DFT results

isolated neutral Al–Cs atom pair, lowest electronic state found, unrestricted calculation by scalar-relativistic r2SCAN → ⟨S**2⟩ at r = 1.2 Å 2.03, ⟨S**2⟩ at r = 1.3 Å 2.03, ⟨S**2⟩ at r = 1.4 Å 2.03, ⟨S**2⟩ at r = 1.5 Å 2.04, ⟨S**2⟩ at r = 1.6 Å 2.04, ⟨S**2⟩ at r = 1.8 Å 2.04
isolated neutral Ni–Sr atom pair, lowest electronic state found, unrestricted calculation by scalar-relativistic r2SCAN → ⟨S**2⟩ at r = 0.25 Å 0.00, ⟨S**2⟩ at r = 0.3 Å 2.01, ⟨S**2⟩ at r = 0.35 Å 2.01, ⟨S**2⟩ at r = 0.4 Å 2.02, ⟨S**2⟩ at r = 0.45 Å 2.01, ⟨S**2⟩ at r = 0.5 Å 2.03
isolated neutral Sc–Ru atom pair, lowest electronic state found, unrestricted calculation by scalar-relativistic r2SCAN → ⟨S**2⟩ at r = 0.6 Å 0.76, ⟨S**2⟩ at r = 0.7 Å 0.75, ⟨S**2⟩ at r = 0.8 Å 0.75, ⟨S**2⟩ at r = 0.9 Å 0.75, ⟨S**2⟩ at r = 1 Å 0.75, ⟨S**2⟩ at r = 1.1 Å 0.75
isolated neutral B–V atom pair, lowest electronic state found, unrestricted calculation by scalar-relativistic r2SCAN → ⟨S**2⟩ at r = 0.1 Å 2.00, ⟨S**2⟩ at r = 0.125 Å 1.00, ⟨S**2⟩ at r = 0.15 Å 1.00, ⟨S**2⟩ at r = 0.2 Å 1.00, ⟨S**2⟩ at r = 0.25 Å 1.00, ⟨S**2⟩ at r = 0.3 Å 1.00